Calculated properties

Task: estimate the PET-MAD-S 1.6 (machine-learned potential) result for RbC8 [P6/mmm].
Answer: formation energy -0.14 eV per atom
As measured, RbC8 (Fddd) has a formation enthalpy of -47.8 kJ/mol.

Q: What does PBE+D3(BJ) give for a sheet of PbSn3O4 [Amm2] (layer count 1)?
A: The cleavage energy is 0.55 J/m².